Within r2SCAN+rVV10, TiF4 adsorbed on the bare (111) facet of Ir (not dissociated, surface concentration 0.98E14 cm-2) is found to have a distortion energy of the surface on adsorption of 0.11 eV, an adsorbate deformation energy of 3.26 eV, an interaction term of the adsorption energy, with adsorbate and surface in their deformed geometries of -3.96 eV, a nonlocal vdW term of the adsorption energy of -0.45 eV, a ΔZPVE upon adsorption of 0.01 eV and a highest-frequency harmonic mode of the adsorbate of 712 cm^-1.
The etch step (*O)3SiF + CH2F2(g) → (*O)2SiF2 + *OCH2F (CH2F2 breaking the Si-O back bond) on hydroxylated α-cristobalite SiO2(101) with 4.9 single silanols per nm² (in-plane supercell area: 1.63 nm2) was studied in transition-state theory on rev-vdW-DF2//r2SCAN+rVV10 (remark: r2SCAN+rVV10 missed its lab check on barriers), where its base-10 logarithm of the forward rate per unoccupied site in s⁻¹, from the gas at 1 Torr, 25 °C equals -36.6, its base-10 logarithm of the forward rate per unoccupied site in s⁻¹, from the gas at 1 Torr, 250 °C equals -20.3, its base-10 logarithm of the forward rate per unoccupied site in s⁻¹, from the gas at 1 Torr, 600 °C equals -11.3, its log10 of the first-order rate constant in s⁻¹ for reaction of the adsorbed reactant at 25 °C equals -31.2, its log10 of the first-order rate constant in s⁻¹ for reaction of the adsorbed reactant at 250 °C equals -12.8 and its log10 of the first-order rate constant in s⁻¹ for reaction of the adsorbed reactant at 600 °C equals -3.0.
Within rev-vdW-DF2, atomic Si adsorbed on Si-terminated tetragonal MoSi2(112) precovered with 16.9 Si per nm² (periodic surface cell of 1.24 square nanometres) (remark: the surface itself rearranges; the layer rearranges into a lower form than its reference) is found to have a q_Bader(ads) of 0.14 e, a work-function difference between the surface with and without the adsorbate of 0.16 eV and a harmonic ν_max of the adsorbate of 279 cm^-1.
Ru on B's site in cubic BAs (F-43m) was studied in r2SCAN with HSE06 band edges, where its zero-phonon line for hole capture in charge state 0 equals 1.00 eV.
Within ωB97M-V//ωB97X-D3(BJ), the gas-phase dissociation TaH2Cl⁺ → TaH2⁺ + Cl (remark: not checked against measurements) is found to have a D(0 K) of 4.86 eV.
the SiCl2(NiPr2) + Cl⁺ + 2e⁻ channel in the electron ionization of gas-phase SiCl3(NiPr2) was studied in PBE0-D3(BJ)//ωB97X-D3(BJ) (remark: not checked against measurements), where its thermodynamic energy threshold E_thr at 0 K equals 17.62 eV.
interstitial H near the interface of SiO2 on the polar faces of 4H-SiC (2.0 Å into the amorphous SiO2 from interface 2, the C face, (000-1), of 4H-SiC against SiO2, bonded to 1 O at charge +1, bonded to 1 C at charge -1) was studied in HSE06 hybrid DFT (remark: one site in one model; the H stays a proton, with its electrons on the stack's own atoms), where its net spin moment of the cell at charge 0 equals 1 μB, its closest-neighbor bond length of the H atom, to O, charge state 0 equals 0.976 Å, its IAO partial charge on H (charge state 0) equals 0.39 e and its Hirshfeld spin on the main spin-bearing atom, C, q = 0 equals 0.59 μB.
The Zr_i defect in baddeleyite (O2Zr) (charge +3, spin 1/2, about C1 symmetry, nucleus: Zr with 7 O at 2.01 to 2.26 Å, 2.96 Å from the atom with the most spin) was studied in r2SCAN on HSE06 geometries (remark: hardly checked against measurements for such a metal; the orbital term is left out, and may be large; the isotropic part lacks core polarization; in a test radical the isotropic part was over 25% off the all-electron value), where its ⁹¹Zr anisotropic hyperfine coupling constant b (A∥ = a + 2b) equals -1.20 MHz.
Within a mean-field microkinetic model on rev-vdW-DF2 (worse than guessing on published processes), thermal ALD of Ru on Ru(0001) from Ru(cymene)(chd), then NH3 (doses: 10 Pa for 2 s then 100 Pa for 10 s, with 5 s purges, chd: 1,3-cyclohexadiene, cymene: p-cymene) (remark: this model missed its lab check; the model has no sink for the precursor's carbon, so any that stays limits growth; self-limited growth, with solid C favoured; the cycles swing, perhaps falsely, and their mean is taken) is found to have a net per-cycle Ru growth at 400 °C of 0.24 atoms/nm².
Within r2SCAN meta-GGA, the P_Si-H_i associate in beta-N4Si3 (total spin moment of 1 μB in the +1 charge state and 0 μB in the 0 charge state) (remark: it has rearranged away from the named sites; one charge is never the lowest (negative U); such energies were too low in their lab check) is found to have a photon energy of vertical emission on electron capture at charge +1, if radiative of 2.96 eV and a vertical photoionisation energy for hole release from charge state +1 of 2.02 eV.
Within HSE06 hybrid DFT, B on Si's site in 3C-SiC (F-43m) (in its lowest form at each charge) (remark: not checked against measurements) is found to have a V_rel (q = 0) of -4.2 Å3, a biaxial strain coefficient of the formation energy, (001) plane, tensile strain positive, charge state q = 0 of 80 meV/%, a strain derivative of the defect formation energy for uniaxial stress along [110] (tensile strain positive), charge state 0, minimum over defect orientations of 22 meV/% and a strain derivative of the defect formation energy for uniaxial stress along [110] (tensile strain positive), charge state 0, maximum over defect orientations of 62 meV/%.
An O atom (bonded to 1 In and 2 Ga at 1.84 to 2.13 Å) in amorphous In-Ga-Zn-O (In:Ga:Zn = 1:3:2) (pristine structure from quench run 4) was studied in r2SCAN meta-GGA (remark: such values missed their lab check; a learned potential made the glass), where its ¹⁷O C_Q equals 5.28 MHz and its asymmetry ηQ of the quadrupole coupling tensor equals 0.13.
Within LAK on r2SCAN geometries, an O atom (bonded to 1 In, 1 Ga and 1 Zn; 3.07 Å from the defect) at an O vacancy holding two H (charge +2; as one H on metal and a hydroxyl; the missing O was bonded to 3 In and 1 Zn; nearest metals Zn at 1.9 Å, In at 2.0 Å, In at 2.3 Å, In at 2.9 Å and Zn at 3.7 Å) in amorphous In-Ga-Zn-O (In:Ga:Zn = 1:1:2) (remark: such values missed their lab check; a learned potential made the glass) is found to have a ¹⁷O C_Q of 5.49 MHz.
Within HSE06 on r2SCAN+rVV10 geometries, layered hexagonal (held flat) GaN with Y on 33.3% of the cation sites (clamped to the wurtzite phase's (0001) plane at +2% biaxial strain, one quasi-random Ga32Y16N48 cell) (remark: not checked against measurements) is found to have a VBM relative to the wurtzite film's VBM (anion-aligned) of 0.49 eV and a CBM relative to the wurtzite film's CBM (anion-aligned) of 0.12 eV.
the hydrogen interstitial (H_i) in the vicinity of the monolayer WS2/a-HfO2 interface (0.4 Å into the monolayer WS2 from interface 2, bonded to 1 O at charge +1, bonded to 1 Hf at charge -1) was studied in HISS (remark: one site in one model; a metastable level in HSE06; the same calculation in HSE06 missed its lab check), where its energy separation from the monolayer WS2 VBM up to the (0/-1) transition level equals 1.05 eV.
Within RPBE on r2SCAN+rVV10 geometries, one Sn atom on free-standing monolayer 1T-SnS2 with two S vacancies, one in each face and as close as they can be (remark: not checked against measurements) is found to have a barrier to cross the sheet from its most stable binding site of 1.54 eV.
Within DFT (PBEsol), sulfur at the Σ9 (114)[1-10] symmetric tilt grain boundary in bcc molybdenum (1 solute atom per 0.84 nm²) (remark: the same calculation in r2SCAN missed its lab check) is found to have a segregation energy at the preferred site with respect to the substitutional position in bulk Mo (negative = exothermic) of -2.54 eV.
Within r2SCAN ΔSCF, the B_Ga-v_As associate in ZB AsGa (charge +1, atom: As with 1 B at 2.05 Å and 3 Ga at 2.51 to 2.52 Å, 2.1 Å from the defect) (remark: such values missed their lab check; one k-point can split like atoms by about 0.3 eV) is found to have a change in arsenic 3d binding energy from its perfect-crystal value of 0.54 eV, an As 3d BE shift due to initial-state effects, relative to the perfect lattice of 0.53 eV and a final-state contribution to the As 3d core-level shift relative to the perfect crystal of 0.01 eV.
a free-standing HfO2 slab (parent phase: polar orthorhombic Pca21, orientation: (110), cation layers: 8) (polar axis [001], HF-covered surfaces (3 HF/36 Å² each)) was studied in r2SCAN+rVV10 (remark: not checked against measurements; sensitive to the arrangement of H), where its magnitude of the vacuum potential step across the slab equals 0.00 eV and its ionisation potential shift relative to the clean slab (measured from the bulk valence band maximum, averaged over the two faces) equals 1.66 eV.
A surface Ru atom (bonded to H, 6 Al and 4 Ru, and to Si of the adsorbate; 0.1 Å above the adsorbate-free surface's top heavy atom) beside reacted SiHMe3 (split into C2H6Si (on Ru), H (on Ru) and CH3 (on Ru)) on bare RuAl(110) (coverage 1.00 per nm²) was studied in r2SCAN on r2SCAN+rVV10 geometries (remark: other products may be lower), where its ground-state partial charge on Ru from Bader analysis equals -1.84 e and its final-state Bader charge of Ru, including the core-hole charge equals -1.70 e.
Within LAK on r2SCAN geometries, germanium (space group Fd-3m) substitutionally doped with antimony to 3.4×10²⁰ atoms/cm³ (0.781 atomic percent) (periodically doped with neutral impurities, r2SCAN cell parameters from before doping, excluding SOC, CB edge read at the L point) (remark: not checked against measurements) is found to have a band velocity at EF normalised to the undoped value after correction for band folding by the dopant array of 0.99, a Bloch character of the unfolded band at the Fermi energy of 98 %, a Sb character of the band at the Fermi surface of 2.5 % and a projection of the pristine host band onto the atom the dopant replaces, at the Fermi surface of 0.8 %.
Within HSE06 hybrid DFT, Tc on Ga's site in InGaZnO4 (P2/m) (Ga and Zn ordered in rows, charge +2, spin 1, about Cs symmetry, nucleus: Zn with 4 O at 1.93 to 2.05 Å, 3.29 Å from the atom with the most spin, mean of 2 alike) (remark: the isotropic part lacks core polarization) is found to have an a_iso(⁶⁷Zn) of 3.69 MHz and a b(⁶⁷Zn) (hyperfine convention A∥ = a + 2b) of 0.24 MHz.
the second intermediate in the aqueous cleavage of the Si-N bond of SiF3-NH2 (a cluster model of silicon nitride) by HF with H3O⁺ (3 further explicit waters, etchant at 1 mol/L, its parts already together, associative path; at this point: adduct) was studied in ωB97M-V/SMD//B3LYP-D4, where its Wiberg bond index (WBI) for the Si-N bond to the departing group equals 0.46, its IAO atomic charge at the Si centre equals 2.00 e, its IAO atomic charge on the departing N atom equals -0.77 e and its Wiberg bond order (WBO) of the new silicon–oxygen bond equals 0.39.
Within scalar-relativistic r2SCAN, an isolated pair of neutral Se and Sr atoms (lowest electronic state found, relative to the separate atoms) (remark: not checked against measurements) is found to have an interatomic potential energy U(r) at r = 2.2 Å of -2.427 eV and an interatomic potential energy U(r) at r = 2.4 Å of -3.452 eV.